Computed values

## ordered Ge0.5Si0.5 (P21, #4)
r²SCAN results
K_0: 84 GPa